First-principles data

According to r2SCAN meta-GGA, Ca3Ag3In8 [Immm] has a mean Bader basin volume (Ca) of 15.5 Å³, a mean Bader basin volume (Ag) of 22.4 Å³ and a mean Bader basin volume (In) of 28.3 Å³. According to r2SCAN meta-GGA, orthorhombic Ge2RuZr [Pbam, #55] has a mean Bader basin volume (Zr) of 14.1 Å³, a mean Bader basin volume (Ru) of 17.2 Å³ and a mean Bader basin volume (Ge) of 17.1 Å³. According to r2SCAN meta-GGA, Ni2Zn3 [P4/mmm] has a mean Bader basin volume (Ni) of 12.1 Å³ and a mean Bader basin volume (Zn) of 12.0 Å³. At the r2SCAN meta-GGA level, orthorhombic BaGdLiS3 [Cmcm, #63] shows a mean Bader basin volume (Li) of 3.3 Å³, a mean Bader basin volume (Ba) of 26.9 Å³, a mean Bader basin volume (Gd) of 16.6 Å³ and a mean Bader basin volume (S) of 32.7 Å³.